DFT results

surface-fluorinated monoclinic HfO$_2$($\bar{1}$11) (F coverage: 18.3 atoms/nm²), top Hf atom (originally bonded to 6 F; already out on the surface, 6.3 Å from its lattice site) carrying 2 PEt3, for a reconstructed variant of the surface, lateral cell area 1.31 nm²
functional: r²SCAN+rVV10
remark: crowded by its periodic images; the surface has many rebuilt forms, and lower ones may exist; the surface is metastable, as it has a lower form
Hf Bader charge: 2.69 e
combined Bader charge of the ligands: 0.47 e
outward displacement of the Hf atom: -0.06 Å
d$_{min}$(Hf–surface): 2.13 Å
no. of Hf-surface bonds left: 3